{"compound": "clean Ru(0001)", "system": "reaction Ru(acac)3 → Ru(acac)2* + acac* (Ru(acac)3 = tris(acetylacetonato)ruthenium) at a full inhibitor layer of aniline (bound by aniline → C6H6N* + ½ H2; 1.9 per nm²), less one molecule per cell,, 1.57 nm² supercell, gas pressure 10 Pa", "method": "transition-state theory on optB88-vdW//r2SCAN+rVV10", "remark": "not checked against measurements; its electronic state is in doubt; the product can fall back, so it assumes a further step that takes 1 s; with estimated vibrations", "log10 of the net rate per site in s⁻¹, ignoring competing reactions (150 °C)": -5.8, "log10 of the net rate per site in s⁻¹, ignoring competing reactions (250 °C)": -4.3, "log10 of the net rate per site in s⁻¹, ignoring competing reactions (350 °C)": -3.3}
{"compound": "clean W(110)", "system": "H2O adsorbed on a full inhibitor layer of isopropanol (bound by iPrOH → C3H7O* + ½ H2; 4.0 per nm²), 1.48 nm² supercell, gas pressure 10 Pa", "method": "transition-state theory on r2SCAN+rVV10", "remark": "this method missed its lab check on layers' densities and losses; includes a rearrangement of the surface", "log10 of the equilibrium fractional coverage by the intact molecule, ignoring reactions (250 °C)": -7.4}
{"compound": "clean Cu(111)", "system": "reaction Ru(chd)(CO)3 → Ru(CO)3* + chd* (Ru(chd)(CO)3 = tricarbonyl(1,3-cyclohexadiene)ruthenium) at a full inhibitor layer of pyridine (bound by pyridine → C5H4N* + ½ H2; 4.7 per nm²), less one molecule per cell,, 1.48 nm² supercell, gas pressure 10 Pa", "method": "transition-state theory on rev-vdW-DF2//r2SCAN+rVV10", "remark": "not checked against measurements; a by-product's leaving isn't counted; from a constrained structure, not a true saddle; the inhibitors move aside, over an unknown barrier; with estimated vibrations", "log10 of the net rate per site in s⁻¹, ignoring competing reactions (150 °C)": -28.5, "log10 of the net rate per site in s⁻¹, ignoring competing reactions (250 °C)": -23.1, "log10 of the net rate per site in s⁻¹, ignoring competing reactions (350 °C)": -19.4}
{"compound": "amorphous HfO2 with 6.7 OH per 100 Å² of surface", "system": "tetrakis(dimethylamido)hafnium adsorbed on a full inhibitor layer of pinacolborane (bound by HBpin + H* → BC6H12O2* + H2; 3.3 per nm²), less one molecule per cell,, 1.19 nm² supercell, gas pressure 10 Pa", "method": "transition-state theory on rev-vdW-DF2//r2SCAN+rVV10", "remark": "not checked against measurements; one patch of a glass that a learned potential made; with estimated vibrations", "log10 of the equilibrium fractional coverage by the intact molecule, ignoring reactions (250 °C)": -8.1}
{"compound": "pristine TiN(100)", "system": "reaction [C8H17S]* + Ru(tmm)(CO)3 → [C8H17S]Ru(tmm)(CO)2* + CO (Ru(tmm)(CO)3 = tricarbonyl(trimethylenemethane)ruthenium) at a full inhibitor layer of 1-octanethiol (bound by OctSH → C8H17S* + ½ H2; 5.6 per nm²), less one molecule per cell,, 1.78 nm² supercell, gas pressure 10 Pa", "method": "transition-state theory on r2SCAN+rVV10", "remark": "not checked against measurements; from a constrained structure, not a true saddle; the reference layer relaxed to a lower form; with estimated vibrations", "log10 of the reaction probability per collision (250 °C)": -33.9}
{"compound": "methylated amorphous SiO2 with 2.8 × 10¹⁴ Si-CH3/cm² and 1.4 × 10¹⁴ OH/cm² (SiOCH model)", "system": "reaction O-H* + AlHMe2 → O-AlMe2* + H2 (AlHMe2 = hydridodimethylaluminium) at a full inhibitor layer of (dimethylamino)trimethylsilane (bound by SiMe3(NMe2) + H* → SiC3H9* + C2H7N; 0.7 per nm²), 1.45 nm² supercell, gas pressure 10 Pa", "method": "transition-state theory on rev-vdW-DF2//r2SCAN+rVV10", "remark": "not checked against measurements; one patch of a glass that a learned potential made; the slab may have a lower form; with estimated vibrations", "Arrhenius activation energy of the reaction from the adsorbed state (250 °C) [eV]": 1.19, "log10 of the rate constant of the reaction from the adsorbed state in s⁻¹ (250 °C)": 1.8, "log10 of the reverse rate constant in s⁻¹ (250 °C)": -3.9, "log10 of the reaction probability per collision (250 °C)": -10.3}